Calculations on MgAs<sub>2</sub>O<sub>4</sub> [P2<sub>1</sub>/c] with r2SCAN yield a m*<sub>DOS</sub>,e of 3.52 m_0, an electron effective mass in the lightest direction of 0.68 m_0, an effective electron mass m<sub>n</sub>* in the direction of largest mass of 27.49 m_0, a splitting between the lowest and next conduction bands at the conduction band minimum of 0.03 eV, a DOS effective mass m<sub>d</sub>* for holes of 8.90 m_0 and a minimum eigenvalue of the hole effective-mass tensor of 2.42 m_0.
Calculations on AlLa<sub>2</sub> [P6<sub>3</sub>/mmc] with r2SCAN yield a volume of 30.6 Å³ per atom.
Calculations on ZrCu<sub>2</sub>Tl<sub>2</sub>Se<sub>4</sub> [C2/m] (temperature: 300) with Boltzmann equation in r2SCAN yield an average κ<sub>L</sub> at 300 K (BTE, r2SCAN) of 0.68 W/mK.
Calculations on AcLiSbH [P3m1] with r2SCAN yield a max. k_t² of 4.8 %, a highest effective piezoelectric coefficient d<sub>33</sub> along any direction of 13.7 pC/N, a maximum longitudinal piezoelectric stress coefficient of 0.96 C m⁻², a largest transverse piezoelectric stress coefficient e<sub>31</sub>,f of a film clamped in plane of 0.65 C m⁻², a largest longitudinal piezoelectric voltage constant (g<sub>33</sub>,max) of 61.2 mV m/N and a (e<sub>31</sub>,f²/ε)_max of 2.7 GPa.